Task: estimate the PBEsol result for Sc4PBi3 in Cmmm, #65.
Answer: volume per atom 24.0 A^3/atom

Q: What does TM give for Rh substituting for Si in ZrSiO4 in I41/amd (1 in 6) (remark: doubtful: it includes the strain energy of another functional's geometry)?
A: The ΔE_sub is 9.59 eV.

Q: What does r2SCAN give for a neutral germanium monovacancy in Mn6Ge2P in P-62m, #189 (27-site supercell, all Δμ = 0 relative to the elemental phases)?
A: The energy of formation is 2.25 eV.

Task: estimate the LDA result for an antimony-on-tellurium substitution (next to 2 Cd and 2 Zn) in Zn2Cd3SeTe4 in F222, #22 (sublattice concentration 1/12) (remark: doubtful: it includes the strain energy of another functional's geometry).
Answer: ΔE_sub 1.49 eV

Task: estimate the r2SCAN result for a strontium-on-calcium substitution in calcium magnesium nickel germanide CaMgNiGe2 in I-4m2, #119 (sublattice concentration 1/5).
Answer: ΔE_sub 0.12 eV

Q: What does r2SCAN give for a chlorine-on-sulfur substitution (next to 1 Re and 2 W) in a sheet of tantalum tungsten rhenium sulfide TaWReS6 (sublattice concentration 1/30)?
A: The total spin moment ms of the cell is 1 μB and the maximum atom-resolved spin moment is 0.611 μB.

Task: estimate the HSE06 result for intermetallic Fe4CoGa in P4/mmm, #123.
Answer: density of electronic states g(E) within roughly 0.2 eV on either side of the Fermi level 0.360 states/eV per atom, spin polarization near the Fermi level -39.21 % and maximum atom-resolved spin moment 3.145 μB

Task: estimate the r2SCAN+SOC result for a boron-on-carbon substitution (next to 3 Nb and 2 Ta) in tantalum niobium carbide TaNbC2 in P-6m2, #187 (sublattice concentration 1/16) (remark: doubtful).
Answer: density of electronic states g(E) within roughly 0.4 eV on either side of the Fermi level 0.359 states/eV per atom

Q: What does r2SCAN-L give for a hafnium-on-zirconium substitution in zirconium tantalum carbide ZrTa4C3 in P63/mmc, #194 (x_Hf = 25%)?
A: The density of electronic states g(E) within roughly 0.4 eV on either side of the Fermi level is 0.509 states/eV per atom.

Q: What does LDA give for a cobalt-on-nickel substitution (8-fold site) in Ni3Sb2As2 in P21/c, #14 (sublattice concentration 1/12) (remark: doubtful: it includes the strain energy of another functional's geometry)?
A: The ΔE_sub is 0.15 eV.

Q: What does r2SCAN give for a lead-on-molybdenum substitution (next to 2 Cu, 8 Mo and 4 Ru) in intermetallic Mo2RuCu in P4mm, #99 (sublattice concentration 1/16) (remark: doubtful: it includes the strain energy of another functional's geometry)?
A: The ΔE_sub is 1.62 eV.

Task: estimate the HSE06 result for a film, in (10-10) orientation, of intermetallic Sc3Ir2In3 (film thickness ~13 Å, plane indexed on the ordered lattice, Hf replacing the outermost Sc atoms) (remark: doubtful: this k-mesh is coarse for a metal).
Answer: work function Φ 3.87 eV

Task: estimate the PBEsol result for the strontium gold nitride Sr2AuN in P21/m, #11.
Answer: minimum optical phonon frequency ω_min at the Γ point (imaginary modes negative) 40.72 cm⁻¹

Q: What does EAM (force field) give for intermetallic Pd5Au(010) in C2/m, #12 (12.4 Å thin film)?
A: The surface energy γ is 1.67 J m⁻².

Task: estimate the r2SCAN result for intermetallic La3RhNi2Sn3(10-10) in P-62m, #189 (19.2 Å thin film).
Answer: density of electronic states g(E) within roughly 0.2 eV on either side of the Fermi level 0.432 states/eV per atom

Task: estimate the PBEsol result for a cadmium-on-bismuth substitution (site 1 of 2) in triclinic TaBiO4 (sublattice concentration 1/4) (remark: doubtful: the moment doesn't fit the electron count, so bands are partly filled on this k-mesh).
Answer: total spin moment ms of the cell 0.633 μB and maximum atom-resolved spin moment 0.100 μB